Simulation summary

* self-supporting (101)-cut sheet of tetragonal anatase (I41/amd) TiO$_2$ made up of 4 layers of cations, double-sided adsorption, 1 NH$_3$ per side per (2×1) cell of 39 Å²: r2SCAN on r2SCAN+rVV10 geometries (remark: not checked against measurements; these methods wrongly put other TiO2 phases below rutile) ΔE vs. bulk rutile (P42/mnm) + free NH$_3$ at 0 K 27.2 meV per cation, energy of the bulk counterpart above bulk rutile (P42/mnm) -42.5 meV per cation